{"compound": "rock-salt tin arsenide", "system": "(110) facet, 8.1 Å slab", "method": "PBEsol", "computed band gap [eV]": 0.0}
{"compound": "rhombohedral Cl2CsO6Rb", "space_group": "R3m", "system": "substitutional selenium impurity at the chlorine site (site 2 of 2), 1/6 substitution", "method": "MACE-MPA-0+D3(BJ) (machine-learned potential)", "substitution energy [eV]": -1.9}
{"compound": "PdSi", "space_group": "P213", "system": "As substituting for Si, 1 in 16", "method": "optB88-vdW", "density of states within about 0.4 eV of the Fermi level [states/eV per atom]": 0.363}
{"compound": "1H-AlCaSi", "system": "(11-20) facet, 10.5 Å slab", "method": "PBE", "mean distance to the nearest neighbour [Å]": 2.696, "distance between the film's outermost nuclei [Å]": 8.845, "shortest distance between two atoms [Å]": 2.413}
{"compound": "Ga5ScN6", "space_group": "R3", "system": "neutral N interstitial, 24-atom cell, from the pure elements", "method": "PBE", "remark": "doubtful: it includes the strain energy of another functional's geometry", "formation energy [eV]": 3.7}
{"compound": "B19 PtTi", "system": "(001) facet, 19.3 Å slab", "method": "PBE", "remark": "doubtful: it includes the strain energy of another functional's geometry", "surface energy [J/m2]": 1.7}
{"compound": "orthorhombic HfO4Sn", "space_group": "Cmmm", "method": "LDA", "computed band gap [eV]": 2.3}
{"compound": "Au3Cu", "space_group": "Pm-3m", "method": "r2SCAN", "lattice constant a [Å]": 4.013, "observed": "a = 3.985 Å (cP4)"}